GGA-PBEsol run on Br3 Cs1 Pb1 in Amm2, orthorhombic finished: mass density = 4.905 g/cm^3, mean distance to the closest neighbouring atom = 3.107 Å, a = 5.976 Å, unit-cell parameter b = 11.46 Å, cell length c = 11.46 Å, minimum Pb–neighbor distance d_min = 2.963 Å [observed: Br3 Cs1 Pb1 (orthorhombic, Pnma): density = 4.87 g/cm³ (300 K)]
r²SCAN run on Ir5Si3 in Cmmm finished: mass density = 16.10 g/cm^3, mean distance to the closest neighbouring atom = 2.494 Å, a = 7.047 Å, unit-cell parameter b = 8.075 Å, cell length c = 3.789 Å, average distance from the Ir site to the atoms in its nearest-neighbour shell = 2.700 Å
r²SCAN run on Cr1 Cu3 in Pm-3m, cubic (remark: not the ground state) finished: mass density = 7.994 g/cm^3, mean distance to the closest neighbouring atom = 2.612 Å, a = 3.694 Å, average Cu-site bond length (12 nearest neighbors) = 2.612 Å
r²SCAN run on Cu6 Ni1 Ru1 in P4/mmm, tetragonal finished: mass density = 9.602 g/cm^3, mean distance to the closest neighbouring atom = 2.513 Å, a = 5.177 Å, cell length c = 3.491 Å, average Ru-site bond length (12 nearest neighbors) = 2.571 Å
r²SCAN run on Ga2 In2 La2 O1 in I4/mmm, tetragonal finished: mass density = 6.375 g/cm^3, mean distance to the closest neighbouring atom = 2.514 Å, a = 4.737 Å, cell length c = 15.39 Å, average Ga-site bond length (2 nearest neighbors) = 2.368 Å
GGA-PBEsol run on Co3 Mn1 Ni3 Ru1 in Amm2, orthorhombic finished: mass density = 9.709 g/cm^3, mean distance to the closest neighbouring atom = 2.456 Å, a = 3.567 Å, unit-cell parameter b = 6.996 Å, cell length c = 6.977 Å, average Ru-site bond length (12 nearest neighbors) = 2.488 Å
r²SCAN run on Co1 Ga8 Ni3 Sr4 in Cm, monoclinic finished: mass density = 5.923 g/cm^3, mean distance to the closest neighbouring atom = 2.596 Å, a = 8.062 Å, unit-cell parameter b = 14.11 Å, cell length c = 5.986 Å, β (conventional cell) = 109.7 degrees
r²SCAN run on Al2 Cu1 Ir4 Mn1 in P4/mmm, tetragonal finished: mass density = 14.55 g/cm^3, mean distance to the closest neighbouring atom = 2.590 Å, a = 4.240 Å, cell length c = 5.977 Å, average Al-site bond length (8 nearest neighbors) = 2.594 Å